{"compound": "Rb2CrH5", "space_group": "P4/mmm, tetragonal", "method": "r2SCAN+rVV10", "remark": "not the ground state", "enthalpy of formation [eV per atom]": -0.2}
{"compound": "InPS3", "space_group": "C2/m, monoclinic", "method": "HSE06+D3(BJ)", "enthalpy of formation [eV per atom]": -0.3}
{"compound": "NaBaP", "space_group": "P4/nmm", "method": "PBEsol", "enthalpy of formation [eV per atom]": -0.8}
{"compound": "BaLaSn2Ge2", "space_group": "P-3m1", "method": "SCAN+rVV10", "remark": "doubtful: it includes the strain energy of another functional's geometry", "enthalpy of formation [eV per atom]": -0.7}
{"compound": "ordered Hf0.5Zr0.5PtS4", "space_group": "C2/m, monoclinic", "method": "r2SCAN+D3(BJ)", "enthalpy of formation [eV per atom]": -1.2}
{"compound": "FeNi5Zn2C2", "space_group": "I4/mmm, tetragonal", "method": "r2SCAN", "enthalpy of formation [eV per atom]": 0.0}
{"compound": "ScAg2Al3", "space_group": "P6/mmm", "method": "r2SCAN-L", "enthalpy of formation [eV per atom]": -0.2}
{"compound": "Mg4CdZnO6", "space_group": "P2/m, monoclinic", "method": "PBEsol", "enthalpy of formation [eV per atom]": -2.2}
{"compound": "Ir2InGa", "space_group": "P4/mmm", "method": "optPBE-vdW", "enthalpy of formation [eV per atom]": -0.2}
{"compound": "Y6Al2C", "space_group": "Fm-3m, cubic", "method": "LDA", "remark": "doubtful: it includes the strain energy of another functional's geometry", "enthalpy of formation [eV per atom]": -0.3}
{"compound": "GaAl2B2As5", "space_group": "R3m", "method": "r2SCAN", "enthalpy of formation [eV per atom]": -0.2}
{"compound": "SrBiS2Cl", "space_group": "C2/m, monoclinic", "method": "PET-MAD-S 1.6 (machine-learned potential)", "enthalpy of formation [eV per atom]": -1.5}
{"compound": "YAgTe2", "space_group": "P-421m", "method": "r2SCAN+D3(BJ)", "enthalpy of formation [eV per atom]": -1.1}
{"compound": "Ge5C3", "space_group": "R3m", "method": "rev-vdW-DF2", "remark": "doubtful: it includes the strain energy of another functional's geometry", "enthalpy of formation [eV per atom]": 0.5}
{"compound": "Pb5Se4Te", "space_group": "I4/mmm", "method": "PET-MAD-S 1.6 (machine-learned potential)", "enthalpy of formation [eV per atom]": -0.6}
{"compound": "Au2Sb", "space_group": "Fm-3m, cubic", "method": "HSE06", "enthalpy of formation [eV per atom]": 0.1}
{"compound": "HfNb2TaN4", "space_group": "P3m1, trigonal", "method": "r2SCAN+SOC", "enthalpy of formation [eV per atom]": -1.4}
{"compound": "ZrAuGa2", "space_group": "P4/mmm, tetragonal", "method": "PET-OMat-S (machine-learned potential)", "enthalpy of formation [eV per atom]": -0.5}
{"compound": "MgSiAsP", "space_group": "I212121, orthorhombic", "method": "LDA", "enthalpy of formation [eV per atom]": -0.3}
{"compound": "ordered Ga0.8Al0.2Sb", "space_group": "I-4m2, tetragonal", "method": "PBEsol", "enthalpy of formation [eV per atom]": -0.1}
{"compound": "Y2AlSi2", "space_group": "Immm, orthorhombic", "method": "r2SCAN", "enthalpy of formation [eV per atom]": -0.8}
{"compound": "CsBeBrCl2", "space_group": "Cc, monoclinic", "method": "PBEsol+D3(BJ)", "remark": "doubtful: it includes the strain energy of another functional's geometry", "enthalpy of formation [eV per atom]": -1.8}
{"compound": "NbMo5PtAl", "space_group": "Pmm2, orthorhombic", "method": "PET-MAD-S 1.6 (machine-learned potential)", "enthalpy of formation [eV per atom]": -0.3}
{"compound": "Be3HgS3Se", "space_group": "R3m, rhombohedral", "method": "PET-MAD-S 1.6+D3(BJ) (machine-learned potential)", "enthalpy of formation [eV per atom]": -0.9}